1. antifluorite Li2Te (Fm-3m), +1.2% uniaxial strain along [111]: DFT-PBEsol electron effective mass 0.35 m_e